First-principles data

crystal; space group; functional; result; expt.
MgGeN2; R3m; LDA; "elastic constant C33 322.4 GPa; elastic constant C44 59.53 GPa"; -
beta-tin nitride; -; r²SCAN; "elastic constant C33 274.4 GPa; elastic constant C44 35.83 GPa; Poisson's ratio (Hill average) 0.362; Vickers hardness (empirical estimate) 5.796 GPa; longitudinal speed of sound in a polycrystal 5.490 km/s; transverse speed of sound in a polycrystal 2.556 km/s"; Sn3N4 (γ, spinel, Fd-3m): Vickers hardness = 11 GPa